anatase TiO2 (I4_1/amd, #141), under an applied pressure of 6 GPa
functional: LDA
remark: doubtful: it includes the strain energy of another functional's geometry
enthalpy difference with respect to the cubic fluorite structure: -134.9 meV atom⁻¹

CaF2 (P42/mnm), at 2.5 GPa
functional: PBEsol
enthalpy difference with respect to the cubic fluorite structure: 102.5 meV atom⁻¹

HfO2 (P42/nmc), at 9 GPa
functional: PBEsol
enthalpy difference with respect to the cubic fluorite structure: -10.18 meV atom⁻¹